Simulation summary

DFT-PBEsol run on cubic dititanium carbide, +1.6% isotropic strain within the (110) plane finished: density of electronic states g(E) within roughly 0.4 eV on either side of the Fermi level = 0.528 states/eV per atom, strain energy per atom = 6.393 meV atom⁻¹, average in-plane normal stress (+ tensile, − compressive) = 4.956 GPa
PW91 run on Fe3CoNi8 (Pmmm), -3.6% biaxial strain in the (001) plane finished: density of electronic states g(E) within roughly 0.4 eV on either side of the Fermi level = 0.770 states/eV per atom, spin polarization near the Fermi level = -55.24 %, highest spin magnetic moment among all atomic sites = 2.886 Bohr magnetons
DFT-PBE run on WHfIn2O7 (Cm) finished: density of electronic states g(E) within roughly 0.4 eV on either side of the Fermi level = 0.352 states/eV per atom
DFT (r2SCAN) run on Mo3TaSe8 (P-6m2), -1.6% isotropic strain within the (0001) plane (remark: doubtful) finished: density of electronic states g(E) within roughly 0.4 eV on either side of the Fermi level = 0.199 states/eV per atom
PBE+D3(BJ) run on Ge3Si3C2 (Pmm2) finished: density of electronic states g(E) within roughly 0.4 eV on either side of the Fermi level = 0.157 states/eV per atom
DFT (LDA) run on Sn4InAu3 (P-3m1), -2.25% equibiaxial strain in (11-20), other strain components zero finished: density of electronic states g(E) within roughly 0.4 eV on either side of the Fermi level = 0.397 states/eV per atom, strain energy per atom = 12.40 meV atom⁻¹, average in-plane normal stress (+ tensile, − compressive) = -4.003 GPa
SCAN run on SnHf5N6 (C2/m), +2.4% isotropic strain within the (010) plane finished: density of electronic states g(E) within roughly 0.4 eV on either side of the Fermi level = 0.275 states/eV per atom
DFT (r2SCAN) run on Cu3Ba2LuO6 (P4/mmm) (remark: doubtful: the average over energy may be far from the value at the Fermi level itself, and can even change the other way) finished: density of electronic states g(E) within roughly 0.4 eV on either side of the Fermi level = 0.360 states/eV per atom